According to r²SCAN, Pd diffusion along the coincidence interface of Ir(111) with Ti-terminated TiN(111) (matched at 16:13 surface cells, rotated by 13.9°, TiN strained by 0.8% and 0.8%) (remark: this method missed its lab check; an idealized interface) has an energy of substitutional Pd above the most favourable Pd configuration there of 0.00 eV.
According to r²SCAN, palladium diffusion in the Cu lattice (remark: this method missed its lab check) has an energy of substitutional Pd above the most favourable Pd configuration there of 0.00 eV and an energy of the Pd–vacancy pair on the Cu lattice sites above the Pd ground-state configuration there of 1.12 eV.